Computed values

| formula | space group | system | functional | directionally averaged hole effective mass (harmonic mean) [m_e] |
|---|---|---|---|---|
| Hf2PbSiO8 | Pm | same cell size and shape as TiHf2SiO8 | DFT-PBEsol | 2.626 |